Simulation summary

1. RhCo2 (P4/nmm), (100) surface, 3.9 Å film: AM05 E_vac − E_F 4.15 eV
2. Sc4Pd2CuIn (R-3m), (10-10) surface, 6.8 Å film: HSE12 E_vac − E_F 3.42 eV
3. Co2GaAl, (110) film, about 8 Å thick, with In for the outermost Al: PBEsol E_vac − E_F 4.65 eV
4. TiGaAl (I41/amd), (001) surface, 12.0 Å film: HSE06 E_vac − E_F 4.22 eV
5. Ag5Al (P-62m), (10-10) surface, 8.6 Å film: HSE06 E_vac − E_F 4.30 eV
6. Ru3Ni (P-6m2), (11-20) surface, 4.0 Å film: r2SCAN E_vac − E_F 4.40 eV
7. (0001) NiFe3 surface (R-3m), d_slab = 4.0 Å: HISS E_vac − E_F 3.69 eV
8. (010) GaNi4Ta surface (C2/m), d_slab = 3.9 Å: HSE06 E_vac − E_F 4.69 eV
9. WSi, (101) film, about 11 Å thick, with Ge for the outermost Si: MS0 E_vac − E_F 4.56 eV
10. TiNb2Ga2 (P4/mbm), (101) surface, 12.4 Å film: optB88-vdW E_vac − E_F 4.15 eV
11. (100) PdPtFeV surface (I-4m2), d_slab = 5.6 Å: r2SCAN (remark: doubtful) E_vac − E_F 4.37 eV
12. (010) FeRuLa2Si4 surface (Amm2), d_slab = 4.2 Å: PBEsol E_vac − E_F 3.71 eV
13. MoNi5 (P-62m), (10-10) surface, 15.1 Å film: LDA E_vac − E_F 4.97 eV
14. BaMg2Au, (001) film, about 13 Å thick (on the ordered crystal's own axes), with In for the outermost Mg: r2SCAN E_vac − E_F 3.67 eV
15. RuH (Fm-3m), (110) surface, 11.2 Å film: HSE06 E_vac − E_F 4.28 eV
16. (010) ZnHf5 surface (Cmmm), d_slab = 6.5 Å: EV93 E_vac − E_F 3.42 eV